Calculated properties

V₂NiSi₂ (C2/m, No. 12) | r2SCAN | near-Fermi-level density of states (DOS, window half-width ≈ 0.2 eV): 0.444 states/eV per atom
BaGa₂Ge₂ (101̄1) surface (P3̄m1, No. 164), 10.0 Å film | PBEsol | near-Fermi-level density of states (DOS, window half-width ≈ 0.2 eV): 0.131 states/eV per atom
PdAuSb2 (P-3m1) | r2SCAN | near-Fermi-level density of states (DOS, window half-width ≈ 0.2 eV): 0.395 states/eV per atom | ⟨vF⟩: 7.930 10⁵ m/s
Mg₃Sc₄Hf (P4/mmm, No. 123) | HSE06 | near-Fermi-level density of states (DOS, window half-width ≈ 0.2 eV): 0.585 states/eV per atom